Computed values

When Cu2RuWO6 [R-3] is calculated with r2SCAN, the largest atom-resolved magnetic moment is 0.89 Bohr magnetons, the μ0M is 0.22 T, the modulus of the electron spin polarization P(EF) is 100 % and the energy gain of the FM state over the most stable alternative spin configuration is 65 meV per magnetic atom.

When Li₃Mg₂Ni₂RuO₈ [Fmm2, orthorhombic] is calculated with r2SCAN+U, the largest atom-resolved magnetic moment is 1.66 Bohr magnetons, the μ0M is 0.00 T and the energy gain of the FM state over the most stable alternative spin configuration is -38.9 meV per magnetic atom.

We ran r2SCAN on the Ho-Ti-Al compound HoTi₂Al [P1̄, triclinic] (remark: 4f moments left out) and found that its largest atom-resolved magnetic moment is 0.84 Bohr magnetons, its μ0M is 0.01 T and its modulus of the electron spin polarization P(EF) is 3 %.

When the Ta-Mo-Co compound Ta₃Mo₁₂Co [Pm3̄m, cubic] is calculated with r2SCAN, the largest atom-resolved magnetic moment is 1.92 Bohr magnetons, the μ0M is 0.00 T, the modulus of the electron spin polarization P(EF) is 0.00 % and the energy gain of the FM state over the most stable alternative spin configuration is -10 meV per magnetic atom.

When Fe₂GaC (iron gallium carbide) [P6₃/mmc, hexagonal] is calculated with r2SCAN, the largest atom-resolved magnetic moment is 1.62 Bohr magnetons, the μ0M is 0.00 T, the modulus of the electron spin polarization P(EF) is 0.00 % and the energy gain of the FM state over the most stable alternative spin configuration is -57.3 meV per magnetic atom.

When Cu5FeAlRh5O13 [P3m1] is calculated with r2SCAN+U, the largest atom-resolved magnetic moment is 4.03 Bohr magnetons and the energy gain of the FM state over the most stable alternative spin configuration is -2 meV per magnetic atom.

We ran r2SCAN on CoRhGe (cobalt rhodium germanide) [Cmcm, orthorhombic] and found that its largest atom-resolved magnetic moment is 1.68 Bohr magnetons, its μ0M is 0.00 T, its modulus of the electron spin polarization P(EF) is 0.00 % and its energy gain of the FM state over the most stable alternative spin configuration is -53.7 meV per magnetic atom.

When CoPd2ZrO6 [C2/c] is calculated with r2SCAN+U, the largest atom-resolved magnetic moment is 2.63 Bohr magnetons, the μ0M is 0.00 T and the energy gain of the FM state over the most stable alternative spin configuration is -7 meV per magnetic atom.

When TlRuO₃ (thallium ruthenium oxide) [R3̄, rhombohedral] is calculated with HSE06, the largest atom-resolved magnetic moment is 1.52 Bohr magnetons and the μ0M is 0.00 T.

When LiCa₆Ni₅N₆ (lithium calcium nickel nitride) [Pmmm, orthorhombic] is calculated with r2SCAN, the largest atom-resolved magnetic moment is 0.68 Bohr magnetons, the μ0M is 0.00 T, the modulus of the electron spin polarization P(EF) is 0.00 % and the energy gain of the FM state over the most stable alternative spin configuration is -19 meV per magnetic atom.

We ran r2SCAN+U on Sr₃VO₅ (strontium vanadium oxide) [P1, triclinic] and found that its largest atom-resolved magnetic moment is 0.77 Bohr magnetons, its μ0M is 0.00 T and its energy gain of the FM state over the most stable alternative spin configuration is -4 meV per magnetic atom.

We ran r2SCAN on Tb6CrSbTe [P-6] (remark: 4f moments left out) and found that its largest atom-resolved magnetic moment is 3.51 Bohr magnetons, its μ0M is 0.05 T, its modulus of the electron spin polarization P(EF) is 1 % and its energy gain of the FM state over the most stable alternative spin configuration is 101 meV per magnetic atom.